DFT results

Q: What does r2SCANh give for MgGeP2 (space group I-42d)?
A: The ε_inf is 7.92, the lowest optical phonon frequency at Γ is 117 cm-1 and the highest Γ-point phonon frequency including LO–TO splitting is 427 cm-1.